Calculated properties

Q: What does HSE06 give for an O atom (bonded to 1 H at 0.98 Å, 1 Si at 1.66 Å and 1 Hf at 2.35 Å; bonded to the added H; 0.7 Å into the amorphous SiO2 from the interface) at interstitial H (charge +1; 0.9 Å into the amorphous SiO2 from the interface) in a stack of amorphous HfO2 on amorphous SiO2 (remark: one small model of the interface)?
A: The oxygen partial atomic charge (IAO scheme, ground state) is -0.81 e.

Task: estimate the HSE06 result for an O atom (bonded to 2 Si at 1.71 to 1.76 Å and 1 Zr at 2.16 Å; 1.5 Å from the defect's centre; 0.7 Å into the amorphous SiO2 from the interface) at an O vacancy (charge +2; 0.3 Å into the amorphous Hf0.5Zr0.5O2 from the interface) in a stack of amorphous SiO2 with an amorphous Hf0.5Zr0.5O2 overlayer (remark: one small model of the interface; includes a wider rearrangement of the stack; atoms move off their sites).
Answer: oxygen partial atomic charge (IAO scheme, ground state) -0.89 e

Q: What does HSE06 give for an O atom (bonded to 1 H at 0.97 Å, 1 Si at 1.70 Å and 1 Ga at 1.94 Å; bonded to the added H; 1.1 Å into the amorphous SiO2 from the interface at the Ga face (0001) of GaN) at an O vacancy with added H (charge +3; 1.6 Å into the amorphous SiO2 from the interface at the Ga face (0001) of GaN) in a stack of SiO2 on the polar faces of GaN (remark: one small model of the interface; atoms move off their sites; the passivant doesn't stay bonded at the defect)?
A: The oxygen partial atomic charge (IAO scheme, ground state) is -0.73 e.

Q: What does HSE06 give for an added O atom (bonded to 1 O at 1.46 Å and 1 Al at 1.80 Å with an angle of 105°; 0.3 Å into the amorphous Al2O3 from the interface) at interstitial O (charge 0; 0.3 Å into the amorphous Al2O3 from the interface) in a stack of amorphous Al2O3 on amorphous InGaZn4O7 (remark: one small model of the interface)?
A: The oxygen partial atomic charge (IAO scheme, ground state) is -0.51 e.